Calculated properties

Within GFN1-xTB (tight binding), Cl_S (next to 3 Mo) in TiMoS4 (No. 187) (6.25% Cl-doped) (remark: doubtful: it relaxed to a cell whose proportions differ from the given one's by over 8%) is found to have a DOS near EF (about ±0.4 eV) of 0.338 states/eV per atom.
Within PBEsol, FeCo3 (No. 123) is found to have a DOS near EF (about ±0.4 eV) of 1.167 states/eV per atom, a near-EF spin polarization of -40.81 % and a largest on-site spin moment of 2.421 μ_B.
Within PBEsol, As_P (site 1 of 2) in tetratin triphosphide (Sn4P3) (No. 166) (1/12 substitution) (remark: doubtful) is found to have a DOS near EF (about ±0.4 eV) of 0.325 states/eV per atom.
Within PBE, LiSc (No. 123) is found to have a DOS near EF (about ±0.4 eV) of 1.266 states/eV per atom.
Cu substituting for Ni in CoNi2Si6 (P-3m1) (25% Cu) was studied in PBE, where its DOS near EF (about ±0.4 eV) equals 0.245 states/eV per atom.
Si_C (site 1 of 2) in Nb2TiC3 (No. 12) (1/15 substitution) was studied in PBE, where its DOS near EF (about ±0.4 eV) equals 0.344 states/eV per atom.
Within PBE, platinum dibismuthide (PtBi2) (No. 157) is found to have a DOS near EF (about ±0.4 eV) of 0.428 states/eV per atom.
Within AM05, Ti_Nb in HfNbC2 (No. 166) (1/7 substitution) is found to have a DOS near EF (about ±0.4 eV) of 0.296 states/eV per atom.